| Formula | Symmetry | System | Method | Separation of the magnesium–oxygen neighbours most extended by the load when sheared to 17.5% strain [angstrom] |
|---|---|---|---|---|
| MgO | Fm-3m | in shear on (111) along [11-2], other stresses relaxed | r²SCAN | 2.224 |